First-principles data

Task: estimate the PBEsol ΔSCF on r²SCAN+rVV10 geometries result for a surface Mo atom (bonded to 10 Mo, and to C of the adsorbate; level with the adsorbate-free surface's top heavy atom) beside intact adsorbed Pt(MeCp)Me3 on clean Mo(110) (coverage 0.89 per nm²) (remark: its lab check passed, but had no case like this; partly dissociated, with a bond stretched by over 18%).
Answer: Mo 3d5/2 BE (vs. EF, one-point calibration to experiment) 227.72 eV and Mo 3d5/2 CLS relative to the substrate component -0.17 eV